CH$_{3}$O on CH$_{2}$CHCH$_{2}$/Mo(321) at a precoverage of 2.7 CH$_{2}$CHCH$_{2}$/nm², simulation cell of 1.11 nm² in the surface plane; rev-vdW-DF2 (remark: the layer rearranges into a higher form than its reference, and a lower one may exist); q$_{ads}$ (Bader) -0.62 e; adsorption-induced work function change -0.12 eV; highest adsorbate normal-mode frequency (harmonic approximation) 2979 cm⁻¹
chd adsorbed on Ru(0001) precovered with 11.8 F per nm², 1.02 nm² cell, chd: 1,3-cyclohexadiene; rev-vdW-DF2 (remark: includes a transfer of charge that depends on the cell, and is probably overstated); q$_{ads}$ (Bader) 0.65 e; adsorption-induced work function change -1.99 eV; highest adsorbate normal-mode frequency (harmonic approximation) 3113 cm⁻¹